{"compound": "Ca4Pd2N", "space_group": "I4/mmm", "system": "P substituting for N, 1 in 5", "method": "r²SCAN+rVV10", "energy of substitution [eV]": 1.34}
{"compound": "tetragonal SnAg2Au(1 0 0)", "space_group": "I-4m2", "system": "6.5 Å thick film", "method": "DFT-PBEsol", "surface energy [J/m^2]": 0.89}